Calculated properties

CaThGa3 (Cmcm)
functional: r²SCAN
ħω_p: 2.57 eV
rms electron group velocity at E$_F$: 3.73 ×10⁵ m/s
interconnect figure of merit ρλ: 29.9 ×10⁻¹⁶ Ω m²
minimum unscreened plasma frequency: 1.34 eV
ω$_p$,max: 3.18 eV
ρλ along the most favorable axis: 19.7 ×10⁻¹⁶ Ω m²

In$_{12}$La$_3$Ca (P4/mmm)
functional: r²SCAN
ħω_p: 5.28 eV
rms electron group velocity at E$_F$: 7.27 ×10⁵ m/s
interconnect figure of merit ρλ: 14.0 ×10⁻¹⁶ Ω m²
minimum unscreened plasma frequency: 5.06 eV
ω$_p$,max: 5.38 eV
ρλ along the most favorable axis: 13.5 ×10⁻¹⁶ Ω m²

In$_3$Sc$_5$Ca (P6$_3$/mcm)
functional: r²SCAN
ħω_p: 1.91 eV
rms electron group velocity at E$_F$: 2.23 ×10⁵ m/s
interconnect figure of merit ρλ: 35.3 ×10⁻¹⁶ Ω m²
minimum unscreened plasma frequency: 1.61 eV
ω$_p$,max: 2.41 eV
ρλ along the most favorable axis: 21.1 ×10⁻¹⁶ Ω m²

trirutile V$_2$LiF$_6$
functional: r2SCAN+U
ħω_p: 0.45 eV
rms electron group velocity at E$_F$: 0.75 ×10⁵ m/s
interconnect figure of merit ρλ: 193 ×10⁻¹⁶ Ω m²
minimum unscreened plasma frequency: 0.45 eV
ω$_p$,max: 0.46 eV
ρλ along the most favorable axis: 180 ×10⁻¹⁶ Ω m²